DFT results

formula & symmetry & case & method & remark & result \\
\hline
monoclinic CuAl₅ & P2/m, No. 10 & (001)-oriented surface, 6.7 Å thick film & PW91 & - & density of states within about 0.2 eV of the Fermi energy 0.525 states/eV per atom \\
SnPbSe2 & P4/mmm & - & DFT-PBEsol & - & alloy formation enthalpy from the Fm3̄m parent compounds PbSe and SnSe 7.423 meV atom⁻¹ \\
hexagonal ordered Rb₃P₀.₅As₀.₅ & P6̄m2, No. 187 & (112̄0)-oriented surface, 6.1 Å thick film & DFT-PBE & - & avg. NN distance rNN 3.464 Å; slab thickness between the outermost nuclei 4.150 Å; shortest interatomic distance 3.345 Å \\
trigonal Al₂CS & P3m1, No. 156 & Ga-on-Al substitution (Ga_Al) (4-fold site), substitution level 1/18 & DFT-PBEsol & doubtful & mean dopant–nearest-neighbour distance 1.957 Å \\
LiOH & - & neutral O monovacancy (V_O) in a sheet, 24 atoms/cell & PBE+D3(BJ) & doubtful & ionization potential (IP) 4.99 eV \\
hexagonal NbW₂CN₂ & P6̄m2, No. 187 & neutral W-on-Nb antisite (W_Nb), 24 atoms/cell & DFT-PBEsol & - & density of states within about 0.4 eV of the Fermi energy 0.320 states/eV per atom \\
trigonal NbMoCN & P3m1, No. 156 & (112̄0)-oriented surface, 5.9 Å thick film & DFT-r2SCAN & - & calculated bandgap 0.00 eV \\
WSSe & - & 2D sheet, with -1% equibiaxial strain applied in the sheet plane & HSE06@PBE & doubtful & electron affinity 2.95 eV \\
monoclinic HfCoNiSi₂ & C2/m, No. 12 & neutral Hf monovacancy (V_Hf), 30 atoms/cell & DFT-PBEsol & - & density of states within about 0.4 eV of the Fermi energy 0.617 states/eV per atom \\
hexagonal NbWSe₄ & P6̄m2, No. 187 & Sb-on-W substitution (Sb_W), substitution level 1/4 & DFT-PBEsol & doubtful: it includes the strain energy of another functional's geometry & energy of substitution 3.75 eV \\
PdPtCd4MgZn & Fmm2 & - & DFT-PBE & - & density 9.512 g cm⁻³; avg. NN distance rNN 2.835 Å; unit cell dimension a 6.145 Å; lattice parameter b 9.304 Å; lattice parameter c 20.54 Å; mean separation ⟨d⟩ between zinc and its 12 closest neighbors 2.951 Å \\
β-TeO₂ & Pbca, No. 61 & 2D sheet, 2 monolayers & revPBE+D3(BJ) & - & ionization potential (IP) 5.78 eV \\